First-principles data

Cr5B3 (I4/mcm)
functional: DFT (LDA)
average DOS within approximately ±0.4 eV of the Fermi level: 0.826 states/eV per atom

Ta-Nb compound Ta8Nb3 (C2/m, no. 12), pressurized to 3 GPa
functional: WC
average DOS within approximately ±0.4 eV of the Fermi level: 1.345 states/eV per atom

CHf2N (Pmm2, no. 25)
functional: DFT-r2SCAN
average DOS within approximately ±0.4 eV of the Fermi level: 0.188 states/eV per atom

Fe7Co3PdNi3 (P4mm), +1.8% shear strain between [001] and [100]
functional: BEEF-vdW
average DOS within approximately ±0.4 eV of the Fermi level: 0.909 states/eV per atom
spin polarization near EF: -59.30 %
maximum spin magnetic moment on a single atom: 2.759 μ_B